Computed values

- (101) surface of α-cristobalite SiO$_{2}$ with 4.9 F/nm², etch step (*O)2SiF2 + F(g) → (*O)SiF3 + *O• (F• breaking the Si-O back bond, from the Si side; once the site has reacted with 1 HF), 1.63 nm² surface cell: ωB97M-V//r2SCAN+rVV10 with a CCSD(T) cluster correction (remark: this method missed its lab check on barriers; a barrierless path may exist; semilocal DFT tends to lower or remove radicals' barriers) activation energy from the adsorbed state 0.25 eV, reverse barrier 0.87 eV, effective barrier, defined as the largest rise from any state to a later state 0.32 eV
- amorphous Si2N2O with 1.7 NH2, 3.4 OH and 3.4 NH per nm², etch step (*O)Si(OH)3 + H2O(g) + H2O(g) → *OH + H2O(g) + Si(OH)4(g) (H2O breaking the last Si-O back bond, with a second H2O as the proton's relay; once the site has reacted with 2 H2O), at the Si that starts bonded to O at 1.62, O at 1.62, O at 1.63 and O at 1.63 Å, whose 1.62 Å bond breaks, 1.18 nm² cell: r2SCAN+rVV10 (remark: this method missed its lab check on barriers; a higher saddle may lie on the way; its edge-sharing tetrahedra may be unusually reactive; one patch of a glass that a learned potential made; one site of one small amorphous model; the surface is metastable, as it has a lower form) activation energy from the adsorbed state 0.96 eV, energy of the transition state with respect to the infinitely separated reactants -0.27 eV, activation energy of the reverse reaction starting from the adsorbed products 0.57 eV, overall activation barrier including desorption (largest uphill energy difference from any state to a later one) 2.11 eV